First-principles data

HSE06 predicts that Ni3MnFe2O8 (space group Imma) has a ΔEf of -1.65 eV per atom.
r²SCAN gives monoclinic CaMgCu2As2 (space group P21/m, monoclinic) a ΔEf of -0.68 eV per atom.
r²SCAN gives trigonal Sr2Ca3O5 (space group P-3m1, trigonal) a ΔEf of -3.10 eV per atom.
r²SCAN predicts that rhombohedral GaMo3O6 (space group R-3, rhombohedral) (ISPIN = 1) has a ΔEf of -1.87 eV per atom.